DFT results

We ran MACE-MPA-0 (machine-learned potential) on MnNiP (P4/nmm) and found that its formation energy is -0.52 eV per atom.
When LiUFe4Sb4 (Cmmm) is calculated with PBEsol, the lowest optical phonon at the zone centre (negative if imaginary) is 72.04 cm⁻¹.
We ran PBEsol on PbNbNO2 (P4/mmm) and found that its theoretical band gap is 0.00 eV.
When Li3AgLu4S8 (P-3m1) is calculated with PBEsol, the median energy of the optical transitions is 5.268 eV and the hole mass (harmonic mean over directions) is 0.413 m_e.
When BaDyO6I (P312) is calculated with SCAN+rVV10, the volume is 16.6 Å³ per atom.
We ran PBEsol on HfTiNbN3 (P3m1) and found that its theoretical band gap is 0.00 eV.
We ran AM05 on Co3Ni (P-6m2) (at 16 GPa) and found that its net magnetic moment is 1.32 μB per atom.
We ran r²SCAN on MgCoSn2 (Cmcm) and found that its volume is 19.1 Å³ per atom.
We ran HSE06 on ordered SrCaSi0.5Ge0.5 (Imma) (-1.5% biaxial strain in the (001) plane) and found that its theoretical smallest direct gap is 0.901 eV, its energy relative to the unstrained cell is 2.672 meV/atom and its mean in-plane stress, positive in tension is -0.821 GPa.
We ran SCAN+rVV10 on NaBrF2 (R-3m) (at 10 GPa) and found that its theoretical smallest direct gap is 1.167 eV.
When KPbTa2O6 (Fm-3m) is calculated with r²SCAN, the volume is 13.0 Å³ per atom.
We ran HSE06 on Zr2Ru3IrSi2Ge (Amm2) and found that its formation energy is -0.89 eV per atom.
We ran PBEsol on cesium tetrafluoromanganate(II) (I4/mmm) and found that its shear modulus (Hill average) is 14.42 GPa, its Young's modulus (Hill average) is 38.08 GPa, its largest spin moment on one atom is 4.261 μB, its Poisson's ratio (Hill average) is 0.320, its longitudinal speed of sound in a polycrystal is 3.339 km/s and its transverse speed of sound in a polycrystal is 1.718 km/s.
We ran r²SCAN on MgMnSe2 (P4/mmm) (at 5 GPa) (remark: not the ground state) and found that its volume is 19.2 Å³ per atom.
When Zr6FeIn5 (Immm) is calculated with r²SCAN, the net magnetic moment is 0.16 μB per atom.
When C2ClNO (P-1) (at 1.5 GPa) is calculated with HSE06+D3, the longest distance from C to its first shell of neighbours is 1.194 Å and the change in volume is -13.86 %.